{"formula": "AlN", "sg": "Fm-3m", "case": "-1% uniaxial strain along [111]", "xc": "GGA-PBEsol", "lowest optical phonon at the zone centre (negative if imaginary) [cm⁻¹]": 474.5}
{"formula": "orthorhombic TaNbP2", "sg": "Imm2, no. 44", "xc": "r²SCAN", "lowest optical phonon at the zone centre (negative if imaginary) [cm⁻¹]": 160.9}
{"formula": "cubic aluminium phosphide", "case": "+2.4% biaxial strain in the (110) plane, other dimensions held", "xc": "GFN1-xTB (tight binding)", "lowest optical phonon at the zone centre (negative if imaginary) [cm⁻¹]": 331.3}
{"formula": "orthorhombic TiVSi4", "sg": "Amm2, no. 38", "xc": "PET-OMat-S (machine-learned potential)", "lowest optical phonon at the zone centre (negative if imaginary) [cm⁻¹]": 174.4}
{"formula": "monoclinic SiGeN2O", "sg": "P21, no. 4", "case": "+2% biaxial strain in the (100) plane", "xc": "GGA-PBEsol", "lowest optical phonon at the zone centre (negative if imaginary) [cm⁻¹]": 149.9, "mean electronic relative permittivity": 3.706, "long-wavelength refractive index (mean over directions)": 1.925}
{"formula": "In2PAs", "sg": "P-4m2", "xc": "SevenNet-l3i5+D3(BJ) (machine-learned potential)", "lowest optical phonon at the zone centre (negative if imaginary) [cm⁻¹]": 59.81}
{"formula": "hexagonal GaBNP", "sg": "P-6m2, no. 187", "case": "+1% biaxial strain in the (0001) plane", "xc": "PET-OMat-S+D3(BJ) (machine-learned potential)", "lowest optical phonon at the zone centre (negative if imaginary) [cm⁻¹]": -58.88}
{"formula": "Re", "sg": "P63/mmc", "case": "+3% uniaxial strain along [0001], other dimensions held", "xc": "PET-MAD-S 1.6 (machine-learned potential)", "lowest optical phonon at the zone centre (negative if imaginary) [cm⁻¹]": 76.50}
{"formula": "hexagonal RbSn2AsBr2", "sg": "P-6m2, no. 187", "xc": "rev-vdW-DF2", "lowest optical phonon at the zone centre (negative if imaginary) [cm⁻¹]": 40.24}
{"formula": "hexagonal PtNi2Cu", "sg": "P-6m2, no. 187", "xc": "PET-OMat-S (machine-learned potential)", "lowest optical phonon at the zone centre (negative if imaginary) [cm⁻¹]": 67.87}
{"formula": "orthorhombic PbSrTi2O6", "sg": "Amm2, no. 38", "case": "on the lattice of BaSrTi2O6", "experiment": "Pb0.5Sr0.5TiO3 (alloy): refractive index 2.27 (film, at 532 nm)", "xc": "GGA-PBEsol", "lowest optical phonon at the zone centre (negative if imaginary) [cm⁻¹]": 10.89, "mean electronic relative permittivity": 6.683, "long-wavelength refractive index (mean over directions)": 2.585}
{"formula": "Bi2Te3", "sg": "R-3m", "xc": "GFN1-xTB (tight binding)", "lowest optical phonon at the zone centre (negative if imaginary) [cm⁻¹]": 45.29}
{"formula": "LiAgCuTe2", "sg": "C2/m", "xc": "SevenNet-0 (machine-learned potential)", "remark": "doubtful: it relaxed to a cell whose proportions differ from the given one's by over 8%", "lowest optical phonon at the zone centre (negative if imaginary) [cm⁻¹]": -36.67}
{"formula": "C15 HfW2", "sg": "Fd-3m, no. 227", "xc": "r²SCAN", "lowest optical phonon at the zone centre (negative if imaginary) [cm⁻¹]": 133.6}
{"formula": "trigonal HgCdSe2", "sg": "P3m1, no. 156", "case": "+1.5% shear strain between [1-100] and [0001]", "xc": "PET-OMAD-S+D3(BJ) (machine-learned potential)", "lowest optical phonon at the zone centre (negative if imaginary) [cm⁻¹]": 18.38}
{"formula": "rhombohedral CdPbSe2", "sg": "R-3m, no. 166", "xc": "GGA-PBEsol", "lowest optical phonon at the zone centre (negative if imaginary) [cm⁻¹]": 62.82}